Simulation summary

When an isolated system of one neutral sulfur atom and one neutral vanadium atom (lowest electronic state found, unrestricted calculation) is calculated with scalar-relativistic r2SCAN, the N↑ − N↓ at 1.3 Å separation is 3, the N↑ − N↓ at 1.4 Å separation is 3, the N↑ − N↓ at 1.5 Å separation is 3, the N↑ − N↓ at 1.6 Å separation is 3 and the N↑ − N↓ at 1.8 Å separation is 3.